Relaxed structures from a DFT study of Mg on Hf's site near the interface of amorphous HfO2 on amorphous InGaZn4O7

They can include metastable forms and reference structures, such as a clean host or a free molecule. Learned potentials proposed many of the starting structures, and made any amorphous part.

A periodic cell (Ga11Hf39In11MgO157Zn44, charge -1, net moment 1 μB), relaxed in r2SCAN:
263
Lattice="11 0 0 0 11 0 0 0 26.5684" pbc="T T T"
O 4.372 8.595 0.154
O 10.942 7.093 0.547
O 2.931 6.463 0.672
In 1.448 2.484 0.828
O 6.764 8.941 0.91
O 9.71 9.471 0.856
Zn 0.159 10.749 1.038
Zn 7.335 7.079 1.105
O 6.168 5.52 1.322
Zn 5.902 1.759 1.41
O 1.268 4.447 1.467
Zn 2.847 8.341 1.473
O 1.84 9.929 1.546
O 5.154 10.95 1.515
In 7.983 10.483 1.575
O 10.85 1.543 2.017
Zn 4.421 6.003 1.969
Zn 3.316 0.037 2.151
Zn 10.16 7.907 2.169
O 7.801 1.412 2.304
O 2.618 1.84 2.458
Zn 5.528 9.114 2.498
O 5.409 3.196 2.582
O 8.895 4.1 2.677
Zn 6.919 4.338 2.699
Ga 9.296 2.336 2.771
O 8.42 7.233 2.775
O 4.234 7.774 2.891
Zn 1.47 5.147 3.209
O 3.451 5.382 3.596
O 0.113 6.484 3.645
O 7.036 9.933 3.574
Zn 0.985 1.812 3.703
In 3.736 3.181 3.729
O 10.252 9.151 3.901
O 3.978 10.574 4.008
In 9.04 5.694 4.117
Zn 5.778 0.2 4.396
O 1.716 3.494 4.434
O 9.956 1.859 4.511
Zn 8.204 8.681 4.459
O 7.087 4.864 4.623
Ga 3.602 7.003 4.62
O 2.185 8.338 4.561
Zn 10.141 10.92 4.709
Ga 0.401 7.935 4.758
O 5.029 2.038 5.035
O 1.255 0.276 5.086
Ga 2.731 10.013 5.162
Zn 6.369 3.34 5.473
O 8.278 7.183 5.664
O 5.041 7.351 5.72
Zn 1.047 4.669 5.903
O 10.046 4.944 5.856
Zn 9.56 3.05 6.103
Zn 6.527 6.127 6.097
O 8.883 10.366 6.082
O 2.384 6.078 6.201
O 5.991 10.815 6.394
Ga 1.176 1.34 6.635
O 0.096 7.926 6.569
O 7.765 2.398 6.723
Zn 4.68 1.3 6.78
Zn 5.315 8.938 6.815
Ga 7.68 0.478 6.919
O 0.462 2.992 6.925
O 5.339 4.466 6.867
O 3.281 9.465 6.876
In 9.466 6.563 7.324
O 2.85 1.103 7.367
Zn 3.718 5.319 7.446
Zn 10.207 9.568 7.356
Zn 2.009 7.679 7.53
O 0.051 0.333 7.697
O 7.613 5.527 7.95
In 6.564 3.657 8.426
O 6.275 8.324 8.41
O 5.214 2.009 8.531
Ga 2.685 10.457 8.464
O 7.694 0.259 8.731
Zn 0.632 3.876 8.725
O 10.658 5.546 8.733
O 3.482 6.887 8.746
O 9.375 8.395 8.722
O 1.433 9.123 8.807
O 2.593 4.154 8.875
Zn 3.31 2.378 9.234
Ga 0.244 0.943 9.441
Zn 5.776 0.503 9.596
In 6.758 6.472 9.605
O 4.207 10.24 9.595
Zn 4.577 8.298 9.654
O 2.055 0.798 9.796
In 7.708 9.346 9.816
O 10.698 2.608 9.868
O 5.349 4.918 10.012
In 10.911 8.955 10.27
Zn 8.3 1.382 10.407
O 7.374 3.137 10.402
In 3.282 5.535 10.404
O 10.086 10.902 10.362
Ga 10.311 5.905 10.485
O 8.457 6.097 10.881
O 6.268 8.027 10.928
O 0.575 7.131 10.978
O 6.953 0.023 11.094
O 4.005 2.183 11.088
Zn 5.564 3.378 11.363
In 3.35 0.056 11.519
O 8.995 8.863 11.498
Zn 8.466 4.252 11.646
O 3.765 7.309 11.555
O 10.489 4.562 11.748
Zn 10.822 2.625 11.859
O 1.586 9.881 11.886
Zn 2.049 8.019 12.042
O 2.414 4.725 12.15
Zn 9.39 10.647 12.23
O 9.096 1.628 12.287
Zn 8.24 7.392 12.519
O 4.764 9.823 12.51
Zn 2.706 2.68 12.551
Ga 5.183 8.04 12.555
Zn 6.381 10.849 12.946
O 1.018 1.818 13.095
Zn 0.687 5.407 13.125
O 5.216 4.044 13.161
O 6.469 7.028 13.449
O 3.774 0.954 13.469
O 8.242 4.12 13.576
Zn 1.025 10.921 13.555
O 1.415 7.237 13.679
O 6.57 1.642 13.799
Zn 3.542 4.988 13.764
Ga 8.303 2.286 13.868
O 9.494 6.721 13.884
O 10.214 10.027 13.864
Zn 6.533 5.077 14.046
Zn 10.718 8.155 14.249
O 7.172 9.59 14.25
O 3.026 3.219 14.465
O 4.458 8.34 14.637
Zn 4.053 10.352 14.627
Hf 4.818 2.28 14.71
O 0.051 4.383 14.677
O 2.068 9.978 14.952
Mg 1.225 2.857 15.141
O 9.3 1.476 15.181
Hf 9.382 5.252 15.307
Hf 2.545 7.827 15.329
O 3.146 5.917 15.408
Hf 8.721 10.353 15.353
Hf 6.519 7.855 15.516
O 7.306 5.926 15.64
O 5.209 3.861 15.998
O 4.763 0.745 16.056
O 0.616 7.972 16.088
O 8.435 8.383 16.139
O 8.264 3.776 16.227
O 0.906 1.266 16.337
O 7.538 0.458 16.577
O 10.245 10.032 16.588
O 1.949 3.557 16.942
Hf 1.261 10.298 16.903
O 5.358 6.577 16.99
O 5.839 9.119 16.97
Hf 3.48 4.778 17.08
O 9.827 6.046 17.139
O 2.887 8.782 17.139
Hf 8.774 2.067 17.206
Hf 6.655 4.708 17.366
Hf 10.079 8.041 17.429
Hf 5.838 0.081 17.676
O 2.116 0.68 18.134
O 10.26 3.527 18.089
Hf 4.454 7.939 18.164
O 10.117 1.02 18.344
O 7.266 2.841 18.311
Hf 0.946 2.375 18.355
O 3.005 6.26 18.396
O 4.91 4.256 18.492
O 0.364 9.361 18.604
O 7.686 5.835 18.759
O 8.773 8.647 18.931
O 4.717 9.875 18.96
O 7.447 0.249 19.051
O 5.088 1.492 19.22
Hf 9.573 5.131 19.194
O 2.273 3.759 19.403
O 0.282 6.83 19.354
Hf 9.321 10.613 19.576
O 5.608 7.417 19.821
Hf 4.176 3.225 20.075
Hf 1.833 5.645 20.134
Hf 7.191 1.981 20.324
Hf 7.642 7.665 20.286
O 0.619 1.959 20.443
O 8.639 3.623 20.379
Hf 1.036 8.736 20.372
O 2.366 10.312 20.502
Hf 4.345 10.949 20.563
O 2.696 7.572 20.717
O 10.922 4.668 20.753
O 8.954 1.105 20.877
O 8.955 6.386 20.959
O 10.845 10.306 21.036
O 5.885 3.405 21.119
O 3.34 1.644 21.196
O 3.62 5.061 21.218
O 8.313 9.491 21.298
O 6.141 0.499 21.446
Hf 10.044 2.72 21.514
Hf 4.671 7.311 21.662
Hf 1.565 0.717 21.782
O 4.684 9.407 21.881
O 10.931 7.951 22.063
O 6.683 7.947 22.158
O 1.39 5.894 22.336
Hf 10.197 5.864 22.487
O 7.811 2.488 22.689
O 5.752 5.853 22.675
Hf 6.562 10.003 22.71
Hf 9.855 9.829 22.829
O 10.837 1.139 22.913
O 1.741 3.243 22.935
Hf 6.532 4.027 22.989
O 1.634 9.696 22.964
O 10.294 3.893 23.187
Hf 2.966 4.666 23.153
O 3.571 7.233 23.375
Hf 1.545 7.691 23.427
O 8.274 5.444 23.466
O 4.617 3.449 23.639
O 8.26 10.836 23.572
O 2.342 0.977 23.761
O 8.826 8.216 23.771
Hf 7.087 7.042 24.094
O 5.703 0.556 24.24
Hf 0.533 2.447 24.453
O 10.968 6.697 24.477
O 6.033 8.852 24.512
Hf 7.75 1.474 24.644
O 10.767 9.647 24.713
Hf 4.043 1.848 24.846
Zn 9.128 4.099 24.895
O 2.47 5.63 24.885
O 7.169 3.541 24.997
Hf 1.819 10.41 24.959
O 9.54 2.056 25.094
O 5.583 6.09 25.277
O 2.141 8.394 25.256
Hf 3.895 7.141 25.485
O 2.377 2.879 25.572
Hf 9.844 8.068 25.628
O 10.972 4.079 25.727
O 3.634 10.99 25.755
O 8.18 6.979 25.911
O 0.806 0.843 26.04
Hf 5.539 10.157 26.061
O 7.26 0.369 26.322
Zn 5.886 4.367 26.275
O 5.073 2.575 26.382
Hf 1.077 5.616 26.399

A periodic cell (Ga11Hf39In11MgO157Zn44, net moment 2 μB), relaxed in r2SCAN:
263
Lattice="11 0 0 0 11 0 0 0 26.5684" pbc="T T T"
O 4.376 8.59 0.143
O 10.939 7.099 0.547
O 2.93 6.459 0.664
In 1.459 2.496 0.817
O 6.76 8.949 0.918
O 9.71 9.479 0.861
Zn 0.154 10.764 1.035
Zn 7.33 7.089 1.111
O 6.163 5.53 1.322
Zn 5.896 1.769 1.42
O 1.263 4.453 1.462
Zn 2.847 8.347 1.457
O 1.844 9.939 1.512
O 5.154 10.958 1.513
In 7.981 10.493 1.576
O 10.848 1.558 2.008
Zn 4.415 6.006 1.97
Zn 3.313 0.045 2.141
Zn 10.155 7.913 2.171
O 7.797 1.425 2.297
O 2.616 1.85 2.452
Zn 5.522 9.127 2.506
O 5.398 3.211 2.583
O 8.886 4.112 2.68
Zn 6.911 4.348 2.702
Ga 9.291 2.348 2.763
O 8.414 7.244 2.782
O 4.228 7.783 2.885
Zn 1.46 5.154 3.207
O 3.44 5.396 3.601
O 0.104 6.489 3.65
O 7.031 9.947 3.578
Zn 0.978 1.822 3.691
In 3.727 3.192 3.73
O 10.244 9.159 3.907
O 3.975 10.579 4
In 9.031 5.701 4.12
Zn 5.771 0.21 4.4
O 1.707 3.501 4.436
Zn 8.192 8.679 4.447
O 9.948 1.869 4.506
O 7.075 4.878 4.628
Ga 3.6 7.021 4.611
O 2.177 8.343 4.566
Zn 10.128 10.932 4.698
Ga 0.392 7.941 4.763
O 5.023 2.049 5.037
O 1.254 0.289 5.076
Ga 2.724 10.023 5.152
Zn 6.357 3.355 5.476
O 8.261 7.193 5.672
O 5.025 7.364 5.731
Zn 1.033 4.677 5.904
O 10.031 4.951 5.864
Zn 9.549 3.056 6.096
Zn 6.512 6.141 6.1
O 8.871 10.392 6.08
O 2.365 6.084 6.223
O 5.979 10.827 6.407
Ga 1.171 1.352 6.62
O 0.081 7.933 6.574
O 7.753 2.417 6.733
Zn 4.672 1.317 6.78
Zn 5.31 8.949 6.82
Ga 7.668 0.497 6.919
O 0.45 2.995 6.932
O 5.33 4.482 6.882
O 3.272 9.483 6.872
In 9.446 6.567 7.326
Zn 10.176 9.571 7.332
O 2.844 1.127 7.37
Zn 3.708 5.332 7.454
Zn 1.996 7.679 7.528
O 0.072 0.313 7.686
O 7.592 5.553 7.988
In 6.564 3.676 8.431
O 6.264 8.337 8.433
Ga 2.666 10.467 8.442
O 5.203 2.033 8.538
O 7.686 0.274 8.734
Zn 0.614 3.886 8.726
O 10.643 5.558 8.738
O 9.359 8.407 8.72
O 3.482 6.896 8.764
O 1.453 9.111 8.828
O 2.574 4.17 8.914
Zn 3.3 2.391 9.212
Ga 0.219 0.946 9.42
Zn 5.768 0.516 9.578
In 6.728 6.502 9.644
O 4.189 10.258 9.595
Zn 4.557 8.317 9.662
O 2.032 0.814 9.785
In 7.696 9.362 9.82
O 10.659 2.606 9.851
O 5.337 4.936 10.065
In 10.895 8.948 10.243
Zn 8.291 1.382 10.408
O 7.355 3.135 10.414
In 3.277 5.566 10.424
O 10.08 10.899 10.358
Ga 10.289 5.913 10.485
O 8.436 6.111 10.9
O 0.549 7.136 10.999
O 6.21 8.093 10.965
O 6.925 0.032 11.087
O 3.99 2.164 11.095
Zn 5.552 3.378 11.375
In 3.298 0.056 11.46
O 8.982 8.872 11.5
Zn 8.457 4.252 11.632
O 3.745 7.353 11.591
O 10.485 4.556 11.733
Zn 10.793 2.613 11.837
O 1.574 9.888 11.89
Zn 2.011 8.024 12.062
O 2.423 4.724 12.179
Zn 9.427 10.638 12.236
O 9.089 1.607 12.293
Zn 2.651 2.716 12.447
Zn 8.255 7.408 12.538
Ga 5.147 8.086 12.615
O 4.714 9.94 12.618
Zn 6.455 10.835 12.94
O 1.017 1.794 13.048
Zn 0.649 5.411 13.124
O 5.22 4.023 13.203
O 6.484 7.045 13.444
O 3.715 0.975 13.506
O 8.244 4.104 13.561
Zn 1.03 10.898 13.569
O 1.42 7.207 13.695
O 6.585 1.627 13.812
Zn 3.543 4.927 13.803
Ga 8.327 2.277 13.882
O 9.514 6.695 13.883
O 10.227 10.004 13.878
Zn 6.561 5.108 13.991
Zn 10.724 8.134 14.283
O 7.188 9.58 14.254
O 3.038 3.037 14.395
O 4.461 8.28 14.599
O 0.045 4.334 14.653
Zn 4.062 10.305 14.695
Hf 4.905 2.29 14.77
O 2.09 9.932 14.937
Mg 1.189 2.786 15.095
O 9.325 1.458 15.187
Hf 9.386 5.218 15.304
Hf 2.555 7.754 15.345
O 3.121 5.822 15.438
Hf 8.742 10.331 15.373
Hf 6.55 7.832 15.526
O 7.309 5.896 15.629
O 4.788 0.692 16.026
O 5.156 3.824 16.044
O 0.644 7.944 16.106
O 8.453 8.352 16.141
O 8.249 3.743 16.206
O 0.903 1.207 16.297
O 7.548 0.451 16.573
O 10.26 9.988 16.605
O 1.954 3.49 16.856
Hf 1.284 10.255 16.898
O 5.374 6.575 16.985
O 5.852 9.115 16.958
O 9.837 6.018 17.119
O 2.931 8.773 17.11
Hf 8.778 2.058 17.222
Hf 3.44 4.739 17.183
Hf 6.666 4.713 17.379
Hf 10.11 8.004 17.463
Hf 5.861 0.072 17.693
O 2.137 0.659 18.098
O 10.273 3.51 18.069
Hf 4.483 7.935 18.166
O 10.144 1.002 18.332
Hf 0.959 2.344 18.316
O 7.283 2.853 18.325
O 3.003 6.297 18.402
O 4.94 4.276 18.52
O 0.412 9.333 18.608
O 7.706 5.829 18.742
O 8.79 8.647 18.931
O 7.47 0.267 19.047
O 4.744 9.867 18.965
O 5.093 1.49 19.204
Hf 9.595 5.122 19.187
O 2.326 3.804 19.271
O 0.26 6.804 19.312
Hf 9.335 10.613 19.583
O 5.625 7.412 19.825
Hf 4.192 3.226 20.089
Hf 1.826 5.649 20.139
Hf 7.659 7.672 20.299
O 0.671 1.969 20.411
Hf 7.216 1.995 20.351
O 8.671 3.629 20.385
Hf 1.062 8.758 20.393
O 2.387 10.32 20.513
Hf 4.364 10.957 20.563
O 10.959 4.659 20.732
O 2.693 7.559 20.734
O 8.986 1.122 20.871
O 8.966 6.378 20.955
O 10.862 10.318 21.034
O 5.898 3.422 21.112
O 3.362 1.655 21.195
O 3.586 5.01 21.224
O 8.33 9.498 21.291
O 6.158 0.502 21.438
Hf 10.101 2.731 21.494
Hf 4.684 7.329 21.674
Hf 1.586 0.731 21.793
O 4.696 9.416 21.882
O 10.942 7.949 22.054
O 6.698 7.96 22.161
O 1.384 5.882 22.341
Hf 10.189 5.873 22.504
O 7.774 2.481 22.679
O 5.757 5.863 22.657
Hf 6.576 10.011 22.718
Hf 9.876 9.834 22.834
O 10.845 1.143 22.9
O 1.71 3.201 22.894
Hf 6.525 4.037 23
O 1.623 9.692 22.963
O 10.286 3.9 23.174
Hf 2.93 4.626 23.156
O 3.581 7.252 23.378
Hf 1.554 7.683 23.43
O 8.274 5.45 23.475
O 4.608 3.448 23.631
O 8.275 10.842 23.565
O 2.362 0.963 23.76
O 8.842 8.218 23.764
Hf 7.095 7.052 24.1
O 5.708 0.557 24.233
Hf 0.52 2.441 24.458
O 10.963 6.702 24.475
O 6.049 8.862 24.51
Hf 7.745 1.476 24.638
O 10.767 9.665 24.724
Hf 4.052 1.844 24.849
Zn 9.126 4.102 24.896
O 2.456 5.64 24.867
O 7.17 3.542 24.997
Hf 1.826 10.406 24.968
O 9.539 2.058 25.084
O 5.589 6.086 25.265
O 2.138 8.391 25.258
O 2.377 2.896 25.542
Hf 3.898 7.132 25.481
Hf 9.846 8.081 25.634
O 10.971 4.085 25.716
O 3.64 10.994 25.763
O 8.178 7.001 25.915
O 0.813 0.857 26.034
Hf 5.544 10.156 26.066
O 7.266 0.367 26.313
Zn 5.891 4.371 26.282
O 5.074 2.58 26.383
Hf 1.074 5.625 26.396

A periodic cell (Ga11Hf39In11MgO157Zn44, charge -1, net moment 1 μB), relaxed in r2SCAN:
263
Lattice="11 0 0 0 11 0 0 0 26.5684" pbc="T T T"
O 4.396 8.627 0.158
O 10.962 7.12 0.56
O 2.958 6.491 0.679
In 1.455 2.522 0.844
O 6.782 8.964 0.916
O 9.721 9.494 0.878
Zn 7.347 7.1 1.113
Zn 0.156 10.784 1.051
O 6.178 5.542 1.327
Zn 5.911 1.792 1.431
O 1.302 4.484 1.477
Zn 2.865 8.369 1.468
O 1.867 9.966 1.478
O 5.179 10.979 1.521
In 7.996 10.502 1.6
O 10.848 1.575 2.027
Zn 4.43 6.011 1.979
Zn 3.332 0.067 2.134
Zn 10.15 7.92 2.178
O 7.795 1.434 2.326
O 2.623 1.86 2.469
Zn 5.544 9.135 2.501
O 5.39 3.237 2.581
O 8.889 4.118 2.695
Zn 6.915 4.359 2.712
Ga 9.293 2.355 2.793
O 8.418 7.25 2.785
O 4.25 7.796 2.89
Zn 1.473 5.173 3.223
O 3.454 5.415 3.62
O 0.108 6.494 3.643
O 7.045 9.95 3.582
Zn 0.985 1.833 3.703
In 3.733 3.205 3.746
O 10.256 9.172 3.903
O 3.99 10.578 3.988
In 9.022 5.718 4.13
Zn 5.786 0.232 4.378
O 1.714 3.521 4.439
O 9.957 1.867 4.528
Zn 8.212 8.73 4.523
O 7.071 4.875 4.638
Ga 3.626 7.043 4.609
O 2.189 8.346 4.568
Ga 0.398 7.947 4.747
Zn 10.145 10.931 4.744
O 5.034 2.052 5.032
O 1.265 0.283 5.06
Ga 2.745 10.031 5.151
Zn 6.375 3.346 5.492
O 8.242 7.191 5.68
O 5.041 7.368 5.739
Zn 1.027 4.703 5.908
O 10.024 4.957 5.86
Zn 9.557 3.061 6.117
Zn 6.508 6.126 6.123
O 8.865 10.331 6.084
O 2.376 6.091 6.264
O 6.007 10.831 6.376
O 0.061 7.889 6.54
Ga 1.175 1.366 6.598
O 7.764 2.405 6.728
Zn 4.694 1.302 6.778
Zn 5.365 8.973 6.774
Ga 7.693 0.481 6.93
O 0.475 3.018 6.904
O 5.316 4.476 6.884
O 3.319 9.479 6.857
O 2.849 1.113 7.314
In 9.426 6.571 7.338
Zn 10.256 9.546 7.364
Zn 3.692 5.305 7.489
Zn 1.99 7.673 7.505
O 10.976 0.381 7.6
O 7.561 5.554 8
In 6.539 3.669 8.449
O 6.327 8.357 8.403
Ga 2.656 10.469 8.411
O 5.196 2.014 8.53
O 1.342 9.162 8.647
O 7.666 0.283 8.74
Zn 0.611 3.866 8.709
O 10.598 5.508 8.723
O 9.39 8.377 8.725
O 2.575 4.161 8.89
O 3.469 6.939 8.858
Zn 3.288 2.369 9.213
Ga 0.155 0.93 9.36
Zn 4.614 8.402 9.513
O 4.118 10.276 9.607
Zn 5.677 0.537 9.686
O 1.972 0.81 9.693
In 6.707 6.492 9.673
O 10.574 2.591 9.759
In 7.742 9.376 9.797
O 5.315 4.907 10.039
In 10.974 8.903 10.271
O 10.047 10.843 10.293
Zn 8.266 1.369 10.398
O 7.328 3.12 10.424
In 3.259 5.535 10.44
Ga 10.275 5.857 10.476
O 8.422 6.099 10.908
O 0.595 7.026 10.942
O 6.014 8.056 10.927
O 4.009 2.101 11.065
O 6.909 10.993 11.089
Zn 5.533 3.348 11.384
In 3.026 0.066 11.525
O 8.965 8.846 11.492
Zn 8.425 4.233 11.644
Zn 10.828 2.569 11.736
O 10.434 4.492 11.736
O 1.535 9.614 11.668
O 2.291 4.623 12.093
O 3.75 6.874 12.128
Zn 2.066 7.867 12.095
Zn 9.5 10.627 12.193
O 9.109 1.608 12.261
Zn 2.683 2.726 12.445
O 1.195 1.45 12.47
Zn 8.284 7.394 12.558
O 4.592 9.889 12.577
Ga 5.117 8.047 12.659
Zn 6.345 10.813 12.918
Zn 0.59 5.367 13.136
O 5.175 4.059 13.177
O 6.53 7.066 13.447
O 3.7 0.981 13.519
O 8.204 4.109 13.574
Zn 3.535 5.175 13.573
O 6.517 1.648 13.732
O 1.37 7.14 13.725
Ga 8.27 2.271 13.817
O 9.541 6.689 13.887
O 10.214 10.024 13.863
Zn 0.902 0.189 13.953
Zn 6.53 5.12 14
Zn 10.748 8.169 14.253
O 7.133 9.618 14.264
O 2.993 3.1 14.361
Hf 4.855 2.326 14.734
O 0.02 4.301 14.694
O 4.511 8.291 14.665
Zn 4.059 10.305 14.671
O 2.128 9.824 14.867
O 9.231 1.472 15.143
Mg 1.273 2.93 15.315
Hf 9.384 5.254 15.339
O 3.141 5.833 15.365
Hf 2.522 7.791 15.366
Hf 8.716 10.344 15.351
Hf 6.524 7.847 15.535
O 7.298 5.913 15.643
O 0.971 1.059 15.701
O 4.793 0.72 16.018
O 5.194 3.841 16.022
O 0.621 7.896 16.102
O 8.448 8.376 16.124
O 8.268 3.785 16.237
O 7.557 0.45 16.597
O 10.267 10.017 16.566
Hf 1.297 10.437 16.863
O 2.032 3.496 17.015
O 5.337 6.571 16.997
O 5.861 9.117 17.001
Hf 3.51 4.809 17.099
O 2.898 8.806 17.144
Hf 8.804 2.074 17.18
O 9.824 6.054 17.156
Hf 6.675 4.716 17.386
Hf 10.113 8.07 17.436
Hf 5.859 0.087 17.688
O 10.293 3.538 18.087
O 1.998 0.755 18.15
Hf 4.455 7.966 18.177
O 10.18 1.035 18.291
O 7.287 2.828 18.299
O 3.007 6.28 18.394
Hf 0.987 2.394 18.53
O 4.932 4.274 18.513
O 0.34 9.422 18.62
O 7.692 5.825 18.76
O 8.776 8.669 18.924
O 4.711 9.903 18.965
O 7.471 0.241 19.055
O 5.109 1.512 19.228
Hf 9.59 5.139 19.195
O 0.31 6.861 19.353
O 2.293 3.795 19.487
Hf 9.373 10.622 19.56
O 5.633 7.447 19.826
Hf 4.207 3.25 20.105
Hf 1.845 5.689 20.166
Hf 7.212 1.982 20.299
Hf 7.666 7.706 20.299
O 8.648 3.643 20.372
Hf 1.058 8.78 20.36
O 0.613 1.999 20.531
O 2.392 10.322 20.574
Hf 4.356 10.972 20.577
O 2.725 7.603 20.709
O 8.981 1.126 20.845
O 10.926 4.701 20.774
O 8.974 6.416 20.957
O 5.922 3.41 21.133
O 10.871 10.34 21.055
O 3.354 1.67 21.213
O 3.667 5.111 21.236
O 8.35 9.514 21.302
O 6.164 0.527 21.452
Hf 10.002 2.749 21.575
Hf 4.698 7.329 21.666
Hf 1.583 0.733 21.834
O 4.714 9.432 21.889
O 10.966 7.981 22.067
O 6.708 7.975 22.169
O 1.421 5.925 22.344
Hf 10.22 5.905 22.493
O 7.902 2.533 22.694
O 5.79 5.873 22.687
Hf 6.589 10.033 22.717
Hf 9.891 9.858 22.851
O 10.846 1.16 22.953
O 1.784 3.275 22.968
Hf 6.575 4.05 22.99
O 1.626 9.737 23.019
O 10.332 3.937 23.22
Hf 3.006 4.699 23.167
O 3.6 7.271 23.384
Hf 1.573 7.723 23.44
O 8.305 5.473 23.469
O 4.655 3.476 23.646
O 8.288 10.869 23.574
O 2.354 1.003 23.798
O 8.858 8.239 23.778
Hf 7.114 7.068 24.101
O 5.737 0.587 24.247
Hf 0.566 2.479 24.476
O 10.998 6.729 24.488
O 6.064 8.881 24.52
Hf 7.784 1.495 24.668
O 10.772 9.686 24.755
Hf 4.067 1.88 24.858
Zn 9.159 4.13 24.914
O 2.501 5.662 24.893
O 7.197 3.565 24.995
Hf 1.837 10.434 25.013
O 9.566 2.092 25.123
O 5.609 6.118 25.284
O 2.159 8.413 25.275
Hf 3.925 7.171 25.492
O 2.412 2.908 25.598
Hf 9.865 8.093 25.644
O 3.669 0.022 25.766
O 0.005 4.106 25.755
O 8.2 7.001 25.92
O 0.822 0.885 26.065
Hf 5.571 10.185 26.068
O 7.301 0.385 26.331
Zn 5.913 4.394 26.276
O 5.114 2.597 26.386
Hf 1.107 5.653 26.408
